With LAK with a full core hole on r2SCAN geometries, we obtain for an O atom (neighbours Ga at 1.83 Å (which has 4 O), Zn at 1.98 Å (5 O), Zn at 2.02 Å (4 O), In at 2.24 Å (6 O); 2.24 Å from the defect) at an O vacancy (charge +2; the missing O was bonded to 2 Ga and 2 Zn; nearest metals Ga at 2.1 Å, Zn at 2.2 Å, Zn at 2.3 Å, Ga at 2.4 Å and In at 3.4 Å) in InGaZnO4 (amorphous, quench rate = 3 K/ps) (1 eV broadening, energy scale calibrated to ZnO's measured peak) (remark: not checked against measurements; a learned potential made the glass) an O K-edge XAS peak cross-section (1st of 4 peaks) of 0.98 Mb, an O K-edge XAS peak cross-section (peak 2 of 4) of 0.67 Mb, an O K-edge absorption cross section at the 3rd of 4 peaks of 0.58 Mb and an O K-edge XAS intensity at the top of peak 4 of 4 (as a cross section) of 0.77 Mb.

Calculations on the mean spectrum of 8 random O atoms in non-crystalline Ga-Zn oxide of metal composition Ga:Zn = 5:1 (defect-free, quenched sample 5, 1 eV broadening, energy scale calibrated to ZnO's measured peak) with r2SCAN with a full core hole (remark: not checked against measurements; a learned potential made the glass) yield an O K-edge peak absorption cross section (single peak) of 1.08 Mb.

Calculations on an O atom (of a hydroxyl; neighbours Ga at 1.87 Å (which has 5 O), Ga at 1.98 Å (5 O); H at 0.964 Å; 0.96 Å from the defect) at interstitial H (charge +1; as a hydroxyl; nearest metals Ga at 2.5 Å, Ga at 2.5 Å, Ga at 2.8 Å, Ga at 2.8 Å and In at 3.0 Å) in amorphous In-Ga-Zn-O (In:Ga:Zn = 1:4:1) (1 eV broadening, energy scale calibrated to ZnO's measured peak) with r2SCAN with a full core hole (remark: not checked against measurements; a learned potential made the glass) yield an O K-edge XAS peak cross-section (1st of 2 peaks) of 1.59 Mb and an O K-edge XAS peak cross-section (peak 2 of 2) of 0.53 Mb.